DFT results

Task: estimate the rev-vdW-DF2 result for an ordered monolayer of the thiol C7H8S (R-SH → RS* + ½ H2, R = benzyl) on (111) face of bare copper (5.21 molecules/nm², 2 per cell) (remark: not checked against measurements).
Answer: φ (uncoated substrate) 5.07 eV

Q: What does optB88-vdW on rev-vdW-DF2 geometries give for an ordered monolayer of the alkyne C12H5F17 (R-C≡CH → RCC* + ½ H2, R = 1H,1H,2H,2H-perfluorodecyl) on bare Mo(110) (3.58 molecules per nm², 1 per cell) (remark: not checked against measurements; noisy by about 0.05 eV)?
A: The φ (uncoated substrate) is 4.85 eV.

Task: estimate the r2SCAN+rVV10 on rev-vdW-DF2 geometries result for an ordered monolayer of the thiol C10H5F17S (R-SH → RS* + ½ H2, R = 1H,1H,2H,2H-perfluorodecyl) on (111) face of bare gold (2.75 molecules/nm², 1 per cell) (remark: not checked against measurements; without the herringbone reconstruction).
Answer: φ (uncoated substrate) 5.28 eV

Q: What does optB88-vdW on rev-vdW-DF2 geometries give for an ordered monolayer of the carboxylic acid C5H10O2 (R-COOH → RCOO* + ½ H2, R = butyl) on bare Ru(0001) (5.29 molecules per nm², 1 per cell) (remark: not checked against measurements; noisy by about 0.05 eV)?
A: The φ (uncoated substrate) is 5.32 eV.